Calculated properties

HSE run on W on Ga's site with added F near the interface of amorphous SiO2 on amorphous InGaZnO4 (model 2), 6.8 Å into the amorphous InGaZnO4 from interface 1 (remark: one site in one model; includes a wider rearrangement of the stack; not checked against measurements) finished: fluorine binding energy with respect to interstitial F 7.0 Å into amorphous InGaZnO4 (positive = bound), Fermi level at the valence-band maximum of amorphous InGaZnO4 = -2.27 eV, binding energy (positive if bound) relative to interstitial F 7.0 Å into the amorphous InGaZnO4, Fermi level at mid-gap of amorphous InGaZnO4 = 0.81 eV, energy to release F to an interstitial site 7.0 Å into amorphous InGaZnO4, Fermi level at the CBM of amorphous InGaZnO4 = 0.81 eV